Simulation summary

We ran HSE06@PBE on the (001) surface plane of open-framework silicon (Si24) (6.4 Å film, hydrogen-capped) and found that its electron affinity (EA) is 3.54 eV.
When the (101) surface of SrNi2As2 in I4/mmm (3.8 Å film) is calculated with RPBE, the valence band maximum below the vacuum level is 4.41 eV.